Calculated properties

Ga7As4Sb3 (R3m) by PET-OMat-S+D3(BJ) (machine-learned potential) => bulk modulus 57 GPa
Ta4Nb2V (Cmmm) by hybrid DFT (HSE06) => bulk modulus 201 GPa
YRh2B2 (Fddd) by PET-OMAD-S (machine-learned potential) => bulk modulus 179 GPa
BeZn2Ge3As6 (C2) by DFT (PBEsol) => bulk modulus 71 GPa
ordered Sn0.5Ge0.5Se2 (P-42c) by DFT (PBEsol) => bulk modulus 21 GPa
RhNiAl2 (Fm-3m) by DFT (PBEsol) => bulk modulus 189 GPa
Rb2PbAs2 (Ibam) by DFT (PBEsol) => bulk modulus 18 GPa
MoCuAl2 (P4/mmm) by DFT (PBEsol) => bulk modulus 162 GPa
Ru3Sb (P6_3/mmc) by SevenNet-0 (machine-learned potential) => bulk modulus 208 GPa
CuAuAg4 (C2/m) by DFT (PBEsol) => bulk modulus 134 GPa
CdZn2SeTe2 (I-4m2) by PET-OMAD-S (machine-learned potential) => bulk modulus 49 GPa
Er3Sb2Te (P-3m1) by PET-OMat-S (machine-learned potential) => bulk modulus 59 GPa
Sn6SiGe5 (Cm) by MACE-MPA-0 (machine-learned potential) => bulk modulus 47 GPa
Zr3S2SeTe3 (R3) by r2SCAN+rVV10 => bulk modulus 30 GPa
MgIn2SnN4 (I-42m) by HSE12s => bulk modulus 146 GPa
Sc6YGaO12 (R-3) by SevenNet-l3i5+D3(BJ) (machine-learned potential) => bulk modulus 175 GPa